Within PBEsol, V on Si's site in diamond cubic Si (Fd-3m) (charge -1, 2 unpaired electrons) (remark: from a small supercell, whose images affect the defect strongly) is found to have a d_V–Si (4 nearest Si) of 2.40 angstrom and a longitudinal force constant ΦL(V–Si) for the 4 Si atoms nearest to V of 8.2 eV/Å².

V on Ge's site in zinc-blende GeSi (F-43m) (ordered model, charge -1, 2 unpaired electrons) was studied in HSE06 (remark: from a small supercell, whose images affect the defect strongly), where its d_V–Si (4 nearest Si) equals 2.44 angstrom and its longitudinal force constant ΦL(V–Si) for the 4 Si atoms nearest to V equals 8.2 eV/Å².